Calculations on TlBi3Si6O18 (P3, #143) with r2SCANh yield a calculated electronic band gap of 3.00 eV.
With r2SCAN, we obtain for modified-fluorite RuO2 a calculated electronic band gap of 0.00 eV. As measured, RuO2 (phase not stated) has a band gap of 0 eV (metallic, no gap).